DFT results

MgGaAlTe2Se2 in P1 by r²SCAN+rVV10 and r²SCAN => largest longitudinal e 0.20 C/m², largest longitudinal d 3.6 pC/N, largest shear d 7.3 pC/N, size of hydrostatic d 0.5 pC/N, largest longitudinal g 45.1 mV m/N, largest thickness coupling k2 0.7 %
SrMgNiH4 in P2_13 by r2SCAN => largest longitudinal e 0.22 C/m², largest longitudinal d 3.1 pC/N, largest shear d 5.3 pC/N, size of hydrostatic d 0.0 pC/N, largest longitudinal g 19.7 mV m/N, largest thickness coupling k2 0.3 %
ordered In0.5Al0.5Sb in I-42d by r²SCAN+rVV10 and r²SCAN => largest longitudinal e 0.09 C/m², largest longitudinal d 1.3 pC/N, largest shear d 2.7 pC/N, size of hydrostatic d 0.0 pC/N, largest longitudinal g 10.8 mV m/N, largest thickness coupling k2 0.1 %
K2SrCdSb2 in Pmc21 by r²SCAN+rVV10 and r²SCAN => largest longitudinal e 0.50 C/m², largest longitudinal d 17.1 pC/N, largest shear d 23.8 pC/N, size of hydrostatic d 1.7 pC/N, largest longitudinal g 111 mV m/N, largest thickness coupling k2 3.9 %
Mg(IO3)2 in P21 by r2SCAN => largest longitudinal e 1.24 C/m², largest longitudinal d 41.2 pC/N, largest shear d 38.7 pC/N, size of hydrostatic d 37.4 pC/N, largest longitudinal g 464 mV m/N, largest thickness coupling k2 42.4 %
CdSnAsP in Cc by r²SCAN+rVV10 and r²SCAN => largest longitudinal e 0.09 C/m², largest longitudinal d 1.0 pC/N, largest shear d 3.1 pC/N, size of hydrostatic d 0.5 pC/N, largest longitudinal g 7.9 mV m/N, largest thickness coupling k2 0.1 %
ordered Ga0.5Al0.5Sb in R3m by r²SCAN+rVV10 and r²SCAN => largest longitudinal e 0.18 C/m², largest longitudinal d 2.1 pC/N, largest shear d 3.8 pC/N, size of hydrostatic d 0.0 pC/N, largest longitudinal g 17.3 mV m/N, largest thickness coupling k2 0.2 %
ZnNi2IrO6 in R3 by r²SCAN+U and HSE06 => largest longitudinal e 1.72 C/m², largest longitudinal d 18.2 pC/N, largest shear d 34.6 pC/N, size of hydrostatic d 3.2 pC/N, largest longitudinal g 78.6 mV m/N, largest thickness coupling k2 6.2 %